First-principles data

HSE06 gives a substitutional cobalt impurity in diamond cubic silicon (Fd-3m) (charge 0, spin 1/2, about C3v symmetry, nucleus: Si with 1 Co at 2.31 Å and 3 Si at 2.35 Å, 2.31 Å from the atom with the most spin) (remark: not fully relaxed; may be spin-contaminated) a ∫(ρ↑ − ρ↓) dV over the atom's Voronoi cell of 0.072 electrons, a s-orbital spin population in the atom's PAW sphere of 0.005 electrons, a PAW-sphere p spin population of the atom of 0.016 electrons and a d-projected spin magnetization within the atom's PAW sphere of -0.002 electrons.